DFT results

With r2SCAN meta-GGA, we obtain for orthorhombic CrFeP2 [Pmn21] a Fermi-level DOS projected onto Cr 3d orbitals (per eV per Cr atom) of 0.42, a Fermi-level DOS projected onto Fe 3d orbitals (per eV per Fe atom) of 0.63 and a Fermi-level DOS projected onto P 3p orbitals (per eV per P atom) of 0.089. Calculations on tetragonal Pt6CuSb [P4/mmm] with r2SCAN meta-GGA yield an average Bader volume of Pt of 16.5 Å³, an average Bader volume of Cu of 10.1 Å³ and an average Bader volume of Sb of 14.8 Å³.